DFT results

Crystal, System, Functional, Remark, Zinc-67 quadrupolar coupling C_Q [MHz], Asymmetry parameter of the nuclear quadrupole interaction
a-InGaZnO4, "Zn atom (bonded to 4 O; to 3 O without the defect; 3.47 Å from the defect) at an O vacancy holding one H (charge -1; as H on metal; the missing O was bonded to 1 In, 1 Ga and 2 Zn; nearest metals Zn at 1.9 Å, Zn at 2.1 Å, In at 2.7 Å, Ga at 2.7 Å and Zn at 3.1 Å)", r²SCAN, "such values missed their lab check; a learned potential made the glass; metals trap two of the electrons, and in HSE06 such forms are almost never as stable as charge +1", 7.4, 0.75